First-principles data

| Compound | Space group | Method | Formation energy [eV/atom] | experimental value |
|---|---|---|---|---|
| C1 N4 Th2 | P-3m1 | r²SCANh | -1.49 | - |
| Cd1 Cu1 Pd2 | Fm-3m | r2SCAN meta-GGA | -0.29 | - |
| Ge1 In7 Ir1 O8 | F-43m | r2SCAN meta-GGA | -1.53 | - |
| Li1 O4 Sc1 Ti1 | Pmc21 | r2SCAN meta-GGA | -3.28 | - |
| fergusonite gadolinium tantalate | C2/c | r2SCAN meta-GGA | -3.51 | - |
| Al1 F6 Gd1 | R-3 | r²SCAN+rVV10 | -4.11 | - |
| B2 Cr1 O6 Y1 | R-3 | r²SCAN+U | -2.99 | - |
| Hg3 S4 Tl2 | P3m1 | r²SCAN+rVV10 | -0.24 | - |
| Ag1 O3 Ru1 | R-3c | DFT (PBE) | -0.64 | - |
| Bi3 Sb1 | R3m | r²SCAN+rVV10 | 0.00 | - |
| 4H-lead(II) iodide | P63mc | optB86b-vdW | -0.63 | PbI2 (trigonal, P-3m1): formation enthalpy = -175.5 kJ/mol (298 K) |
| F3 H3 Mg5 Ni4 O9 | P3m1 | r²SCAN+U | -2.23 | - |